With DFT-PBEsol, we obtain for CsRhS₂ in R3m an elastic constant C13 of 40.29 GPa, an elastic constant C33 of 108.4 GPa, an elastic constant C44 of 31.16 GPa, a ν (Hill average) of 0.278, a v_L (polycrystal) of 4.589 km/s and a transverse acoustic velocity v_T in polycrystalline form of 2.544 km/s.
With DFT-r2SCAN, we obtain for NiAg₄ in Immm (lattice fixed to that of AuAg₄) an average distance from each atom to its closest neighbor of 2.782 Å and a mean distance between the nickel site and the 12 closest atoms of 2.862 Å.
Calculations on Mg₂MnWO₆ in P2₁/c (AFM, alternating (001) planes) with GAM yield a largest on-site spin moment of 4.507 μB and an energy difference ΔE with respect to the ferromagnetically initialised state of -1.58 meV per Mn atom.
With SevenNet-l3i5 (machine-learned potential), we obtain for SrIn₂SnO₆ in R3̄ a frequency of the lowest Γ-point optical mode (negative values denote imaginary frequencies) of 92.70 1/cm.
With PET-OMAD-S (machine-learned potential), we obtain for SnGe in P63mc a transverse acoustic velocity v_T in polycrystalline form of 2.083 km/s and a Θ_D (elastic) of 226.4 K.
With rev-vdW-DF2, we obtain for As₂S₃O₂ in C2/c a volume of 19.1 Å³/atom.
Calculations on Mn₄NiC₂As in P6̄m2 ((112̄0) in-plane biaxial strain of -0.8%) with HISS yield a computed band gap of 0.00 eV.
With optPBE-vdW, we obtain for Hf₂CrN in P6₃/mmc (remark: not the ground state) a net magnetic moment μ of 0.52 μ_B/atom.
Calculations on HfFeHg₄ in F4̄3m with BLYP yield a net magnetic moment μ of 0.32 μ_B/atom.
Calculations on Ta3W3Ti2 in Immm with MACE-MPA-0 (machine-learned potential) (remark: without LO-TO splitting) yield a highest phonon wavenumber at q = 0 (without LO–TO splitting) of 221 1/cm.
With DFT-HSE06, we obtain for AuCu2GaS4 in P1 (remark: doubtful: it includes the strain energy of another functional's geometry) a relative energy E_rel (reference: I4̄2m ordering) of 1.575 meV atom⁻¹.
With DFT-HSE06, we obtain for Ga₂BPAs₂ in Imm2 ((001) in-plane biaxial strain of +1%) an a-axis lattice constant of 3.725 Å, a lattice constant b of 11.35 Å, a unit cell dimension c of 5.327 Å, a volumetric mass density of 4.881 g cm⁻³, an average distance from each atom to its closest neighbor of 2.190 Å and a min. B–1NN distance of 2.088 Å.